formula	symmetry	theory	average electron effective mass [m0]
Cd5S4Te	I-4m2	DFT-PBEsol	0.08